Simulation summary

[HISS] WMoSSe3, sheet (remark: doubtful): ionization energy = 6.1 eV
[PBEsol] MnK2H6 (space group Fm-3m), (110) facet, 8.6 Å thin film: ionization energy = 5.2 eV
[r2SCAN+D4] ordered Mg0.4Cd0.6S (space group R-3m), (11-20) facet, 7.5 Å thin film: ionization energy = 5.4 eV
[r2SCAN] chalcopyrite ZnSiSb2, (110) facet, 6.4 Å thin film: ionization energy = 5.0 eV
[PBEsol] Mg3SeTe2 (space group Cc), (010) facet, 13.3 Å thin film: ionization energy = 5.8 eV
[PBEsol] Cu2Ba2O3 (space group C2/m), (100) facet, 19.4 Å thin film: ionization energy = 3.4 eV
[HISS] IrNaK2H6 (space group Fm-3m), (110) facet, 5.7 Å thin film: ionization energy = 5.2 eV
[LDA] Ca3SnSe4 (space group P4/mmm), (110) surface, 5.9 Å film: ionization energy = 4.4 eV
[HSE06] indium(III) chloride, 2D sheet: ionization energy = 9.2 eV
[HISS+SOC] SnRhTe (space group P2_1/c), (100) facet, 11.8 Å thin film: ionization energy = 5.2 eV
[mBEEF] BiAsSe (space group Pnma), (110) facet, 5.2 Å thin film: ionization energy = 4.6 eV
[r2SCAN+SOC] mercuric fluoride (space group Fm-3m), (110) facet, 3.9 Å thin film: ionization energy = 7.8 eV
[SOGGA] perovskite GaLuO3, (100) facet, 8.3 Å thin film: ionization energy = 6.1 eV
[r2SCAN] Ag2NaCl3 (space group I4/mmm), (100) facet, 7.8 Å thin film: ionization energy = 5.7 eV
[HSE06] PbHfCa2O6 (space group P2_1/c), (010) facet, 8.7 Å thin film: ionization energy = 7.1 eV
[mTASK] niobium oxide dibromide, Nb-site Sb in a sheet, 1 in every 8 substituted: ionization energy = 5.6 eV
[r2SCAN+D3(BJ)] GaInSTe (space group R3m), 2D sheet, number of layers: 2 (remark: doubtful): ionization energy = 6.2 eV
[PBEsol] ordered Rb0.5Na2.5As (space group Immm), (010) facet, 8.9 Å thin film: ionization energy = 2.6 eV
[LDA] Ga2NP (space group Pmc2_1), (110) facet, 12.1 Å thin film: ionization energy = 5.5 eV
[r2SCAN+D3(BJ)] Ge2PtSe2Te2 (space group C2/m), 2D sheet, number of layers: 3: ionization energy = 5.4 eV
[PBEsol] AgBaSF (space group P4/nmm), (100) facet, 16.8 Å thin film: ionization energy = 4.0 eV
[PBEsol] cubic boron arsenide, (110) facet, 22.0 Å thin film: ionization energy = 5.1 eV
[LDA] MgS (space group P42/mnm), (101) surface, 10.5 Å film: ionization energy = 6.3 eV
[PBEsol] Zn4BeS5 (space group I-4m2), (100) facet, 7.4 Å thin film: ionization energy = 6.0 eV